Compound	Case	Theory	Remark	¹⁷O quadrupole coupling constant (C_Q) [MHz]	Quadrupole asymmetry parameter η
amorphous InGaZnO4 of low density (4.75 g/cm³)	O atom (bonded to 2 In and 1 Zn; 3.55 Å from the defect) at an O vacancy holding two H (charge 0; as two H on metals; the missing O was bonded to 2 In and 1 Zn; nearest metals In at 2.1 Å, In at 2.5 Å, Zn at 2.5 Å, Zn at 2.6 Å and Zn at 3.7 Å)	r2SCAN meta-GGA	such values missed their lab check; a learned potential made the glass	5.49	0.64